Computed values

We ran r²SCAN on Cu6Fe2SnS8 (P-4m2) and found that its density ρ is 4.73 g cm⁻³, its formation energy with respect to competing phases is 10 meV per atom and its cohesive energy is 3.94 eV atom⁻¹. As measured, it has a density of 4.65 g/cm³ (mawsonite, X-ray density, X-ray diffraction).
When Mn7Ni5Al4 (P-43m) is calculated with r²SCAN, the E_f is -0.35 eV atom⁻¹.
We ran r²SCAN on Ni3Cu6Ag2Au2Al6 (I4/mmm) and found that its average volume per atom is 13.2 A^3/atom.
When CsAgIn2O4 (P-3m1) is calculated with r2SCANh, the calculated energy band gap is 2.13 eV.
When HgAl2S4 (P-42c) is calculated with r2SCAN+rVV10, the bulk modulus B is 46 GPa.
We ran PBEsol on Sc4Ir3Sn (P4/mmm) and found that its bulk modulus B is 148 GPa.
When Tl3BaCd2Cl3F6 (Cmcm) is calculated with HSE06, the calculated energy band gap is 3.34 eV.
We ran r²SCAN on Ta18Nb8HgBi4 (P4/mmm) (face: (1 1 0)) and found that its Wulff area ratio A_{hkl}/A_total for the dominant form is 89 %, its flatness of the Wulff construction is 14.73, its elongation of the crystal's equilibrium form is 1, its ECS sphericity is 0.35 and its relative area of the {110} form in the equilibrium morphology is 3 %.
We ran r²SCAN on LiZn2GaO4 (Pmn2_1) and found that its self-trapping energy EST of a hole is 0.03 eV and its self-trapped hole (STH) level above Ev is 0.76 eV.
When Ni3IrGe4 (Pm) is calculated with r2SCAN+rVV10, the average volume per atom is 13.8 A^3/atom.
When LaRuOsSi2 (I-4m2) is calculated with PBEsol, the net spin moment is 0.00 μB/atom.
We ran r²SCAN on RbTi4GeO2Te2 (P4/mmm) and found that its density ρ is 5.24 g cm⁻³, its formation energy with respect to competing phases is 51 meV per atom, its cohesive energy is 5.03 eV atom⁻¹ and its density of states at the Fermi level is 0.38 per eV per atom.